First-principles data

crystal & symmetry & case & functional & remark & magnetic moment [μB/atom] \\
\hline
Ta-Nb compound Ta2Nb & - & slab cut parallel to the (10-10) plane, approximately 12 Å thick, {211} in cubic notation, with chromium replacing the outermost tantalum & DFT (r2SCAN) & - & 0.66 \\
Mn-Fe-Al compound Mn2Fe3Al4 & - & slab cut parallel to the (10-10) plane, thickness t ≈ 14 Å (ordered-cell indices) & DFT (r2SCAN) & - & 1.36 \\
iron niobium germanide (FeNbGe2) & P4/nmm, #129 & (100) face, film thickness 3.6 Å & DFT (PBEsol) & - & 0.32 \\
lanthanum vanadium nitride (LaVN2) & P3_121, #152 & (10-10) face, film thickness 16.0 Å & hybrid DFT (HSE06) & - & 0.29 \\
Cr2In4Se7S & Cm & - & hybrid DFT (HSE06) & - & 0.51 \\
Ru2CoNi & Pmmm & - & AM05 & - & 0.27 \\
Y-Fe-Al compound Y2Fe3Al & P6_3/mmc, #194 & - & r²SCAN+rVV10 & - & 0.92 \\
titanium vanadium carbide (TiV2C2) & - & slab cut parallel to the (11-20) plane, thickness t ≈ 7 Å (ordered-cell indices), Zr substitution at the outermost Ti sites & DFT (r2SCAN) & - & 0.18 \\
Mo-Cr-Rh compound MoCr3Rh4 & I4/mmm, #139 & (100) face, film thickness 3.7 Å & DFT (PBEsol) & not the ground state; doubtful: the run may have ended in a false, metastable or unconverged electronic or spin state & 0.89 \\
europium cobalt ruthenium silicide (Eu2CoRu3Si4) & C222, #21 & - & DFT (r2SCAN) & - & 1.38 \\
Ru-Rh-Ni compound RuRh4Ni & Pm, #6 & - & DFT (r2SCAN) & - & 0.27 \\
Co-Ag-Cu compound CoAg2Cu3 & P-3m1, #164 & (11-20) face, film thickness 8.0 Å & DFT (LDA) & - & 0.00 \\
OsRb2Cl4Br2 & I4/mmm, #139 & - & DFT (r2SCAN) & - & 0.22 \\
Co-Pt-Ni compound Co3Pt2Ni4 & C2/m, #12 & - & HISS & doubtful: the cells may be in different spin or electronic states, so their differences needn't come from the stated change & 1.17 \\
platinum tin vanadium selenide (PtSn2V2Se10) & Cm, #8 & ultrathin sheet, thickness 1 layer & DFT (LDA) & not the ground state & 0.12 \\
IrNi5 & Amm2 & (010) surface, 6.4 Å film & hybrid DFT (HSE06) & - & 0.95 \\